DFT results

LiPd2Ni9 in P-3m1, constrained to the LiPd2Cu9 lattice
functional: PET-OMat-S (machine-learned potential)
minimum optical phonon frequency ω_min at the Γ point (imaginary modes negative): 87.87 1/cm

In2Ga3N3As2 in R3m
functional: rev-vdW-DF2
heat of formation: 0.0 eV atom⁻¹

Ta2Mo in Fmmm
functional: PET-OMat-S (machine-learned potential)
average volume per atom: 17 Å³/atom

ZnAg3 in Pm-3m
functional: HSE06
density of states within about 0.2 eV of the Fermi energy: 0.229 states/eV per atom
average Fermi velocity: 14.79 10⁵ m/s